Simulation summary

crystal & symmetry & functional & result \\
\hline
Na$_{3}$Sr$_{2}$YbBi$_{3}$ & Amm2, orthorhombic & r²SCAN+rVV10 & Sr-site V$_{zz}$ 4.23 ×10²¹ V/m²; asymmetry parameter η of the Sr EFG tensor 0.19; Sr NQCC (absolute value) 31.2 MHz; highest pure quadrupole resonance frequency of strontium 5.19 MHz \\
Er$_{2}$ScIn$_{3}$Te$_{6}$ & C2/m, monoclinic & r²SCAN+rVV10 & minimum scandium–tellurium bond distance d$_{min}$ 2.96 angstrom; minimum erbium–tellurium bond distance d$_{min}$ 3.04 angstrom; minimum indium–tellurium bond distance d$_{min}$ 3.34 angstrom \\
beta-zirconium tetrafluoride & - & r2SCAN & m$_{e}$* along b 1.2 mₑ; electron m* at 16° relative to the c axis 1.4 mₑ; CB effective mass m$_{e}$* at 16° from the a* direction 1.7 mₑ \\
4H-gallium selenide & - & r²SCAN+rVV10 & average Bader charge of Ga 0.73 e; average Bader charge of Se -0.73 e \\